DFT results

orthorhombic InGa<sub>3</sub>AsBi<sub>3</sub> [Amm2, #38], -0.5% biaxial strain parallel to (001) by r²SCAN (remark: without LO-TO splitting) -> highest zone-center phonon 216 cm⁻¹